Q: What does HSE06 give for interstitial C near the interface of Al2O3 on 4H-SiC(0001) (1.1 Å into the amorphous Al2O3 from interface 1, the Si face, (0001), of 4H-SiC against Al2O3, bonded to 1 Al + 2 O at charge +2, bonded to 3 Al + 1 O at charge -2) (remark: one site in one model)?
A: The total spin moment in charge state 0 is 0.00 Bohr magnetons, the shortest bond distance from the C atom, to a neighbouring O, charge state 0 is 1.250 Å and the IAO-based partial atomic charge on C at total charge 0 is -0.12 e.

Task: estimate the HSE06+D3(BJ) result for an O dangling bond (backed by two Hf) with F in place of the O near the interface of amorphous HfO2 on monolayer WS2 (1.4 Å into the amorphous HfO2 from interface 2) (remark: one site in one model).
Answer: total spin moment in charge state 0 0.00 Bohr magnetons, shortest bond distance from the F atom, to a neighbouring Hf, charge state 0 2.056 Å and IAO-based partial atomic charge on F at total charge 0 -0.53 e

Q: What does HSE06 give for oxygen vacancy near the SiO2/Ge(001) interface (2.8 Å into the amorphous SiO2 from interface 2, at a site bonded to 2 Si) (remark: one site in one model)?
A: The total spin moment in charge state +1 is 1 Bohr magnetons, the d(Si–Si), shortest across the vacancy in the +1 charge state is 3.93 Å and the Hirshfeld spin population of the most spin-polarized atom, Si, charge state +1 is 0.67 Bohr magnetons.

Task: estimate the HSE06 result for an O vacancy with 2 N in place of 2 O beside it near the interface of amorphous HfO2 on amorphous SiO2 (1.2 Å into the amorphous HfO2 from interface 1) (remark: one site in one model).
Answer: total spin moment in charge state -2 0.00 Bohr magnetons

Task: estimate the HSE06 result for Sb on Hf's site in free-standing monolayer 1T-HfS2 (remark: such sites, shapes and spins missed their lab check).
Answer: total spin magnetisation (q = +1) 0.0 Bohr magnetons, shortest Sb–S interatomic distance at charge +1 2.51 Å, Bader charge of Sb for the defect in charge state +1 1.82 e, total spin magnetisation (q = 0) 1 Bohr magnetons, shortest Sb–S interatomic distance at charge 0 2.58 Å and Bader charge of Sb for the defect in charge state 0 1.60 e

Q: What does HSE06 give for a Ge dangling bond (backed by two Ge and one Si) with N in place of the Ge near the interface of SiO2 on relaxed Si0.25Ge0.75(001) (0.5 Å into the Si0.25Ge0.75 from interface 2) (remark: one site in one model)?
A: The total spin moment in charge state -1 is 1 Bohr magnetons, the shortest bond distance from the N atom, to a neighbouring Si, charge state -1 is 1.752 Å, the IAO-based partial atomic charge on N at total charge -1 is -0.97 e and the Hirshfeld spin population of the most spin-polarized atom, Ge, charge state -1 is 0.18 Bohr magnetons.

Task: estimate the HSE06 result for an O vacancy near the interface of SiO2 on Si0.75Ge0.25(110) strained to Si (2.4 Å into the amorphous SiO2 from interface 1, at a site bonded to 2 Si) (remark: one site in one model).
Answer: total spin moment in charge state 0 0.00 Bohr magnetons and d(Si–Si), shortest across the vacancy in the 0 charge state 2.43 Å

Q: What does r2SCAN give for an extra Ir atom in hydrogenated amorphous silicon, with 10% H (charge 0, mean over cells' lowest sites) (remark: a learned potential made the glass; an electronic state is unsure)?
A: The N↑ − N↓ is 1 Bohr magnetons.

Task: estimate the HSE06 result for an O vacancy with 2 N in place of 2 O beside it near the interface of Al2SiO5 on GaN(0001) (0.8 Å into the amorphous Al2SiO5 from interface 1, the Ga face, (0001), of GaN against Al2SiO5) (remark: one site in one model; involves a charge at which two N have bonded as N2 or its anion; the defect moves or rebonds away from this site).
Answer: total spin moment in charge state +3 1 Bohr magnetons and Hirshfeld spin population of the most spin-polarized atom, N, charge state +3 0.53 Bohr magnetons

Q: What does RPBE-D3(0) on r2SCAN+rVV10 geometries give for one C atom on free-standing graphene with a single C vacancy whose 3 rim atoms are replaced by N (where it lands)?
A: The total m_spin is 0.85 Bohr magnetons.

Q: What does HSE06 give for an O vacancy near the interface of Al2O3/SiO2 on Si(001) (2.6 Å into the amorphous SiO2 from interface 4, the lower (001) face of Si against SiO2, at a site bonded to 2 Si) (remark: one site in one model; the defect moves or rebonds away from this site)?
A: The total spin moment in charge state +2 is 0.00 Bohr magnetons and the d(Si–Si), shortest across the vacancy in the +2 charge state is 3.87 Å.

Q: What does HSE06 give for interstitial Cu near the interface of amorphous Al2O3 on amorphous InGaZnO4 (1.2 Å into the amorphous InGaZnO4 from interface 1, bonded to 4 O at charge +3, bonded to 3 O at charge +1) (remark: one site in one model)?
A: The total spin moment in charge state +3 is 0.00 Bohr magnetons, the shortest bond distance from the Cu atom, to a neighbouring O, charge state +3 is 1.800 Å and the IAO-based partial atomic charge on Cu at total charge +3 is 1.40 e.

Q: What does HSE06 give for V_O near the a-HfO2/a-Al2O3 interface (1.9 Å into the amorphous HfO2 from interface 1, at a site bonded to 3 Hf) (remark: one site in one model)?
A: The total spin moment in charge state +1 is 1 Bohr magnetons, the d(Hf–Hf), shortest across the vacancy in the +1 charge state is 3.28 Å and the Hirshfeld spin population of the most spin-polarized atom, Hf, charge state +1 is 0.30 Bohr magnetons.

Task: estimate the HSE06+D3(BJ) result for an O vacancy near the interface of amorphous Al2O3 on monolayer MoS2 (3.8 Å into the amorphous Al2O3 from interface 2, at a site bonded to 3 Al) (remark: one site in one model).
Answer: total spin moment in charge state +2 0.00 Bohr magnetons and d(Al–Al), shortest across the vacancy in the +2 charge state 3.12 Å

Task: estimate the HSE06 result for an Al_Si substitution at a Si dangling bond backed by two C and one N, near the interface of nitridated SiO2 on 4H-SiC(11-20) (0.7 Å into the 4H-SiC from interface 2) (remark: one site in one model).
Answer: total spin moment in charge state 0 0.00 Bohr magnetons, shortest bond distance from the Al atom, to a neighbouring N, charge state 0 1.821 Å and IAO-based partial atomic charge on Al at total charge 0 1.04 e

Task: estimate the HSE06 result for V_As near the HfO2/InAs(001) interface (In-terminated InAs) (1.9 Å into the InAs from interface 1, the upper cation-terminated (001) face of InAs against HfO2, at a site bonded to 4 In) (remark: one site in one model).
Answer: total spin moment in charge state -3 0.00 Bohr magnetons and d(In–In), shortest across the vacancy in the -3 charge state 2.74 Å

Q: What does HSE06 give for C_O + H near the interface of amorphous HfO2 on amorphous InGaZnO4 (1.0 Å into the amorphous InGaZnO4 from interface 2) (remark: one site in one model)?
A: The total spin moment in charge state -1 is 0.00 Bohr magnetons.

Task: estimate the HSE06 result for a Si vacancy near the SiO2/relaxed Si0.5Ge0.5(001) interface (8.9 Å into the Si0.5Ge0.5 from interface 2, at a site bonded to 2 Ge + 2 Si) (remark: one site in one model).
Answer: total spin moment in charge state -4 0.00 Bohr magnetons and smallest Si-Ge spacing across the vacancy for defect charge -4 2.86 Å

Task: estimate the HSE06 result for V_O near the a-La2O3/a-SiO2 interface (4.6 Å into the amorphous SiO2 from interface 2, at a site bonded to 2 Si) (remark: one site in one model).
Answer: total spin moment in charge state 0 0.00 Bohr magnetons and d(Si–Si), shortest across the vacancy in the 0 charge state 2.40 Å

Task: estimate the HSE06 result for substitutional Al on an Zr site near the amorphous ZrO2/amorphous Al2O3 interface (4.7 Å into the amorphous ZrO2 from interface 1, at a site bonded to 6 O) (remark: one site in one model).
Answer: total spin moment in charge state 0 1 Bohr magnetons, shortest bond distance from the Al atom, to a neighbouring O, charge state 0 1.834 Å, IAO-based partial atomic charge on Al at total charge 0 1.20 e and Hirshfeld spin population of the most spin-polarized atom, O, charge state 0 0.61 Bohr magnetons

Q: What does HSE06 give for a Ge vacancy near the interface of Al2O3 on Ge(001) (0.6 Å into the Ge from interface 1, the upper (001) face of Ge against Al2O3, at a site bonded to 2 Ge + 2 O) (remark: one site in one model; the defect moves or rebonds away from this site; its rebonding leaves an atom further out short of a bond)?
A: The total spin moment in charge state -4 is 0.00 Bohr magnetons and the smallest O-Ge spacing across the vacancy for defect charge -4 is 1.76 Å.

Task: estimate the HSE06 result for an Al vacancy near the interface of pseudomorphic Al0.5Ga0.5N on GaN(0001) (1.6 Å into the Al0.5Ga0.5N from interface 1, the Ga face, (0001), of GaN against Al0.5Ga0.5N, at a site bonded to 4 N) (remark: one site in one model).
Answer: total spin moment in charge state 0 3 Bohr magnetons, d(N–N), shortest across the vacancy in the 0 charge state 3.41 Å and Hirshfeld spin population of the most spin-polarized atom, N, charge state 0 0.63 Bohr magnetons

Q: What does HSE06 give for a N_3≡As configuration, As substituting for the dangling-bond Si, near the interface of Si3N4 on the polar GaN faces (5.1 Å into the amorphous Si3N4 from interface 2, the N face, (000-1), of GaN against Si3N4) (remark: one site in one model)?
A: The total spin moment in charge state -2 is 0.00 Bohr magnetons, the shortest bond distance from the As atom, to a neighbouring N, charge state -2 is 1.888 Å and the IAO-based partial atomic charge on As at total charge -2 is 0.35 e.

Q: What does HSE06+D3(BJ) give for a Mo vacancy near the interface of amorphous SiO2 on monolayer MoS2 (3.1 Å into the monolayer MoS2 from interface 2, at a site bonded to 6 S) (remark: one site in one model; the carrier is trapped on other atoms nearby)?
A: The total spin moment in charge state -1 is 1 Bohr magnetons, the d(S–S), shortest across the vacancy in the -1 charge state is 2.03 Å and the Hirshfeld spin population of the most spin-polarized atom, Mo, charge state -1 is 0.57 Bohr magnetons.

Task: estimate the HSE06 result for W_Zn + H near the interface of amorphous HfO2 on amorphous InGaZn4O7 (2.7 Å into the amorphous InGaZn4O7 from interface 1) (remark: one site in one model; its depth differs with its charge).
Answer: total spin moment in charge state +4 1 Bohr magnetons and Hirshfeld spin population of the most spin-polarized atom, W, charge state +4 0.72 Bohr magnetons

Task: estimate the HSE06 result for a regular Ge-Ge bond with added O near the interface of GeO2 on Ge(001) (1.1 Å into the Ge from interface 1) (remark: one site in one model).
Answer: total spin moment in charge state 0 0.00 Bohr magnetons, shortest bond distance from the O atom, to a neighbouring Ge, charge state 0 1.769 Å and IAO-based partial atomic charge on O at total charge 0 -0.85 e

Q: What does rev-vdW-DF2 on r2SCAN+rVV10 geometries give for P/1H-WS2 (one P atom, pristine free-standing monolayer) (at the transition state for passing through) (remark: the spin state depends on the k-mesh)?
A: The total m_spin is 1 Bohr magnetons.

Task: estimate the HSE06 result for an N vacancy with added 2 H near the interface of Si3N4 on Si(001) (0.3 Å into the amorphous Si3N4 from interface 1) (remark: one site in one model; the passivant doesn't stay bonded at the defect).
Answer: total spin moment in charge state 0 1 Bohr magnetons and Hirshfeld spin population of the most spin-polarized atom, Si, charge state 0 0.38 Bohr magnetons

Task: estimate the HSE06 result for indium substituting for silicon near the interface of amorphous SiO2 on amorphous InGaZnO4, model 2 (0.3 Å into the amorphous SiO2 from interface 1, at a site bonded to 4 O) (remark: one site in one model).
Answer: total spin moment in charge state +1 0.00 Bohr magnetons, shortest bond distance from the In atom, to a neighbouring O, charge state +1 2.002 Å and IAO-based partial atomic charge on In at total charge +1 1.31 e

Task: estimate the HSE06 result for an As vacancy decorated with 2 H atoms in the interfacial region of Al2O3 on cation-terminated In0.5Ga0.5As(001) (2.0 Å into the In0.5Ga0.5As from interface 1, the upper cation-terminated (001) face of In0.5Ga0.5As against Al2O3) (remark: one site in one model).
Answer: total spin moment in charge state -1 0.00 Bohr magnetons

Task: estimate the HSE06 result for a V_O–N pair near the amorphous SiO2/β-Ga2O3(-201) heterointerface (1.0 Å into the β-Ga2O3 from interface 1) (remark: one site in one model; the passivant doesn't stay bonded at the defect).
Answer: total spin moment in charge state +5 0.00 Bohr magnetons, shortest bond distance from the N atom, to a neighbouring O, charge state +5 1.087 Å and IAO-based partial atomic charge on N at total charge +5 0.42 e

Task: estimate the HSE06 result for a regular Si-Si bond with added H and OH near the interface of SiO2 on Si(001) (model 3) (1.6 Å into the Si from interface 1) (remark: one site in one model; its depth differs with its charge).
Answer: total spin moment in charge state 0 0.00 Bohr magnetons